transition-state theory on r²SCAN+rVV10 predicts that (cyclopentadienyl)tris(dimethylamido)hafnium adsorbed on a full inhibitor layer of butyltrihydroxysilane (bound by Si(nBu)(OH)3 + H* → SiC4H11O2* + H2O; 2.8 per nm²), less one molecule per cell, on amorphous SiO<sub>2</sub> with 4.1×10¹⁴ OH/cm² (1.45 nm² cell) (remark: not checked against measurements; a better pose may have been missed; one patch of a glass that a learned potential made; the slab has a lower form; with estimated vibrations) has an Arrhenius activation energy E<sub>a</sub>,des for desorption of the intact molecule, T = 250 °C of 0.71 eV, a log10 of the prefactor of molecular desorption in s⁻¹ at 250 °C of 19.1, a log10 of the first-order rate constant for molecular desorption in s⁻¹ at 150 °C of 10.6 and a log10 of the first-order rate constant for molecular desorption in s⁻¹ at 250 °C of 12.3.
rev-vdW-DF2 predicts that O atom transfer from adsorbed MoO<sub>2</sub>Br<sub>2</sub> to the Si-terminated (112) surface of tetragonal MoSi<sub>2</sub>, leaving MoOBr<sub>2</sub>* (remark: this method puts whole depositions too far uphill) has a reaction energy at infinite separation of the adsorbed species of -0.57 eV.
detailed balance with unit sticking on rev-vdW-DF2 predicts that Si(CH3)3(N(C(CH3)(NCH(CH3)2))(CH(CH3)2)) adsorbed on Cu(111) (remark: this method missed its lab check on binding energies) has a log10 k<sub>des</sub> (s⁻¹) at 200 °C of 9.2, a log10 k<sub>des</sub> (s⁻¹) at 300 °C of 10.7 and a log10 k<sub>des</sub> (s⁻¹) at 400 °C of 11.7.
transition-state theory on r²SCAN+rVV10 gives the reaction [C8H19O3P]* + Mo(CO)6 → [C8H19O3P]Mo(CO)5* + CO at a full inhibitor layer of octylphosphonic acid (bound by OctPO3H2 → PC8H18O3* + ½ H2; 5.4 per nm²) on clean W(110) (1.48 nm² cell, gas at 10 Pa) (remark: not checked against measurements; from a constrained structure, not a true saddle; with estimated vibrations) an activation energy of the reaction from the adsorbed state, from the local Arrhenius slope at 250 °C of 6.95 eV, a log10 of the frequency factor for reaction of the adsorbed molecule in s⁻¹ at 250 °C of 10.0, a lg(k/s⁻¹) for the reaction starting from the adsorbed state, 250 °C of -56.9 and a log10 of the reaction probability at 250 °C of -69.5.
r²SCAN+rVV10 gives polar orthorhombic (Pca21) Hf0.5Zr0.5O2 with Sn on 18.8% of the cation sites (stress-free, one quasi-random Hf13Zr13Sn6O64 cell, single domain, axis 1 the long one and 3 along the polarization as counted from fluorite) an electronic (clamped-ion) part of the piezoelectric coefficient e33 of 0.56 C/m2, an internal-strain term of e33 of -3.24 C/m2 and an elastic constant C33 without internal-strain relaxation of 436 GPa.
r²SCAN+rVV10 predicts that a Ge dangling bond (backed by three Ge) near the interface of Al2O3 on Ge(001) (0.6 Å into the Ge from interface 2, the lower (001) face of Ge against Al2O3, total charge 0, reaction: Ge• + H2 → Ge-H + H) (remark: one path at one site in one model; the released atom ends up bonded, not free; an end point may not be fully relaxed; not checked against measurements) has an activation barrier in the forward direction of 1.39 eV.
PBEsol + Kubo-Greenwood gives randomly placed interstitial H atoms in NiSi<sub>2</sub> in Fm-3m (2.9 per 100 lattice sites, atoms at rest, averaged over directions) (remark: not checked against measurements; over 15% unsure, as the sampled cells differ; the extrapolation to zero broadening is over 20% unsure; unreliable and perhaps mostly an artifact, as the method gives even the perfect crystal a sizable resistivity) a residual resistivity ρ<sub>0</sub> of 3.6 μΩ·cm and a ρ<sub>res</sub>/c (c = defect concentration) of 1.2 μΩ cm per % of sites.
r²SCAN+rVV10//rev-vdW-DF2 predicts that ring scission of cyclo[CCCCHCHCH]* giving the open chain CCHCHCHCC* on Al-terminated RuAl(100) (remark: not checked against measurements) has a reaction energy at infinite separation of the adsorbed species of 1.35 eV.
DD-PBE0 on HSE06 geometries gives Ag on Si's site next to interstitial H in diamond cubic Si in Fd-3m (charge +1, spin 1/2, about C1 symmetry, nucleus: Ag with 1 H at 1.77 Å and 4 Si at 2.40 to 2.77 Å, part of the defect, 2.52 Å from the atom with the most spin) an integrated spin magnetization in the atom's Voronoi volume of 0.122 electrons.
r²SCAN ΔSCF predicts that an O atom (neighbours Ga at 1.89 Å (which has 4 O), Zn at 1.97 Å (4 O), In at 2.13 Å (5 O), In at 2.21 Å (5 O); 2.91 Å from the defect) at an O vacancy (charge +2; the missing O was bonded to 1 In, 1 Ga and 2 Zn; nearest metals Zn at 2.1 Å, In at 2.5 Å, Ga at 2.6 Å, Zn at 2.7 Å and Zn at 3.5 Å) in a-InGaZnO (In:Ga:Zn = 4:2:3) (remark: not checked against measurements; a learned potential made the glass; includes a lasting rearrangement of the glass; without the cell's charged background, about 0.2 eV higher per unit of positive charge) has an E<sub>B</sub>(O 1s) − ⟨E<sub>B</sub>(O 1s, defect-free film)⟩ of 1.37 eV.
LAK + Boltzmann transport with a constant relaxation time predicts that C15 LuNi<sub>2</sub> (r2SCAN structure) (remark: the same calculation in r2SCAN missed its lab check on Hall coefficients for a constant mean free path) has an ordinary Hall coefficient for ω<sub>cτ</sub> ≪ 1 at 295 K (R<sub>H</sub> < 0 for electrons) of 2.77 ×10⁻¹⁰ m³/C.
DFT-LDA predicts that wurtzite Al<sub>0.75</sub>Sc<sub>0.25</sub>N containing 16.7 at.% lanthanum relative to total cations ((0001) film at +3% biaxial strain, one quasi-random Al28Sc12La8N48 cell) (remark: not checked against measurements) has a lattice parameter a of 3.440 Å and a unit-cell edge c of 4.926 Å.
r²SCAN+rVV10 predicts that the reaction Mo(MeCp)(CO)2(NO) → O* + C8H7MoNO2* (Mo(MeCp)(CO)2(NO) = dicarbonyl(methylcyclopentadienyl)(nitrosyl)molybdenum) at a full inhibitor layer of acetic acid (bound by AcOH → C2H3O* + O* + ½ H2; 3.9 per nm²), less one molecule per cell, on bare Mo(110) (1.54 nm² cell) (remark: not checked against measurements; an unconfirmed saddle) has a transition-state energy relative to the separated reactants of -4.28 eV and a TS energy on the inhibited surface relative to that on the uninhibited surface, each at its best site of 2.50 eV.
LAK ΔSCF on r²SCAN geometries gives a W atom (bonded to 9 W at 2.58 to 3.44 Å and 1 Zr at 3.10 Å; in the electrode's outer plane that the polarization points away from) in a stack of orthorhombic Hf<sub>0.5</sub>Zr<sub>0.5</sub>O<sub>2</sub> sandwiched between W(001) electrodes (remark: atoms' shifts narrowly missed their lab check; one small model of the interface) a Fermi-level-referenced W 4f7/2 binding energy (calibrated with one measured line) of 30.73 eV and a W 4f BE shift vs. the electrode-interior average of -0.28 eV.
HISS gives one added water molecule (whole or as two hydroxyls) in amorphous In-Zn oxide (In:Zn = 5:1) (at a site beside a void where it rests at charge 0 as two hydroxyls, with O bonded to In at 2.23 Å, In at 2.32 Å, In at 2.50 Å, and O bonded to In at 2.14 Å, In at 2.31 Å, In at 2.41 Å) (remark: a learned potential made the glass; not checked against measurements, and a related check on crystals missed; one site in one model) an E<sub>2OH</sub> − E<sub>molecule</sub> of -0.56 eV.
DD-RSH-CAM predicts that Mg<sub>In</sub> in ZnInGaO<sub>4</sub> in R3m (remark: a charge may not be stable; this method missed its lab check on levels) has a zero-phonon line (ZPL) for electron capture at q = 0 of 2.79 eV, a reorganisation energy λ for electron capture by a centre of charge 0 of 1.48 eV, an average phonon energy ⟨ħω⟩ for electron trapping at a defect of charge 0 of 41 meV, a lower-bound Huang-Rhys factor for capture of an electron by the defect with charge 0 of 35.8, a classical energy barrier to non-radiative electron capture by the defect in charge state 0 of 0.29 eV and a peak photon energy emitted if electron capture by the 0 charge state is radiative of 1.31 eV.
HSE06 hybrid DFT predicts that B<sub>C</sub> in 4H-SiC (in its lowest form at each charge) (remark: not checked against measurements) has a relaxation volume in charge state 0 of 4.8 Å³, a rate of change of formation energy with (001) in-plane biaxial tensile strain at charge 0 of -87 meV/%, a strain derivative of the defect formation energy for uniaxial stress along [100] (tensile strain positive), charge state 0, minimum over defect orientations of -74 meV/% and a strain sensitivity of the defect formation energy under [100] uniaxial tensile stress, signed maximum over orientations (q = 0) of 19 meV/%.
PBE0-D3(BJ)//ωB97X-D3(BJ) gives gaseous Hf(MeCp)Me (name: methyl(methylcyclopentadienyl)hafnium) (remark: not checked against measurements) a vertical IE of 6.25 eV, an adiabatic IE of 5.78 eV, a VEA of 0.35 eV, an electron affinity E(optimized neutral) − E(optimized anion) of 0.40 eV and a vertical detachment energy of the anion of 0.39 eV.
LAK on r²SCAN geometries gives P-doped Ge (Fd-3m, 6.8×10²⁰ cm⁻³, 1.56 at.% substitutional P) (periodic array of neutral dopants, at the undoped r2SCAN lattice, no spin-orbit coupling, conduction band edge taken at L) (remark: not checked against measurements) an energy shift on doping of the lowest component of the split conduction band minimum of -0.318 eV, an unfolded spectral weight of the lowest component of the split conduction band minimum of 16 %, a shift with doping of the next-to-lowest level of the split conduction band minimum (CBM) of -0.062 eV, an unfolded spectral weight of the second-lowest component of the split conduction band minimum of 72 %, a change in energy on doping of the third-lowest component of the split conduction band edge of 0.003 eV and a spectral weight of the third-lowest level into which the conduction band edge splits of 8 %.
rev-vdW-DF2 gives the (SH)_Se substitutional defect in an isolated InSe monolayer (remark: depends on the cell's size; a lower bound, as the guest's own compounds aren't counted; not checked against measurements) a formation energy when neutral (In-rich, with S from α-S and H from H2 gas) of 0.52 eV and a formation energy when neutral (Se-rich, with S from α-S and H from H2 gas) of 1.41 eV.
CCSD(T)//PBE0-D3(BJ) gives the gas-phase reaction ReH(CO)5 → ReH(CO)4 + CO (remark: not checked against measurements) an enthalpy of bond dissociation at 298 K of 192.1 kJ mol⁻¹.
LAK gives ScFeB<sub>4</sub> in Pbam (r2SCAN structure, axes c < a < b) a ρ₀λ product along a (constant mean free path approximation) of 26.6 ×10⁻¹⁶ Ω m², a b-axis ρ₀λ figure of merit in the constant-mean-free-path approximation of 23.8 ×10⁻¹⁶ Ω m², a (ρ₀λ)_c, constant mean free path of 30.5 ×10⁻¹⁶ Ω m² and a ρλ (constant λ, from direction-averaged σ) of 26.7 ×10⁻¹⁶ Ω m².
LAK on r²SCAN geometries predicts that an In atom (neighbours O at 2.07, 2.11, 2.12, 2.17 and 2.32 Å; nearest metal Zn at 3.05 Å; 4.99 Å from the defect) at an O vacancy (charge +1; the missing O was bonded to 2 In and 1 Zn; nearest metals In at 2.0 Å, Zn at 2.1 Å, In at 2.2 Å, In at 3.1 Å and In at 3.3 Å) in amorphous oxide of In and Zn in the atomic ratio 1:1 (remark: a learned potential made the glass; it may ionize in a larger cell; this form is never the stable one in HSE06) has an integrated s spin density within the atom's PAW sphere of 0.002 electrons, a p-electron spin moment of the atom within its PAW sphere of 0.001 electrons and a d-orbital spin population in the atom's PAW sphere of 0.001 electrons.
transition-state theory with Eckart tunneling on PW6B95-D3(BJ)//ωB97X-D3(BJ) gives the gas-phase ligand exchange Mo(N(CH3)2)4 + BH3 → MoH(N(CH3)2)3 + BH2N(CH3)2 (remark: not checked against measurements; in ωB97M-V at 300 °C it's limited by collisions, so only an upper bound; needs a change of spin, so may be far slower; overstated, as the saddle lies below the reactants) a common logarithm of the limiting high-pressure second-order rate constant in cm³/(molecule·s) at 100 °C via the singlet pathway of -9.2, a common logarithm of the limiting high-pressure second-order rate constant in cm³/(molecule·s) at 200 °C via the singlet pathway of -9.2, a common logarithm of the limiting high-pressure second-order rate constant in cm³/(molecule·s) at 300 °C via the singlet pathway of -9.1 and a common logarithm of the limiting high-pressure second-order rate constant in cm³/(molecule·s) at 400 °C via the singlet pathway of -9.1.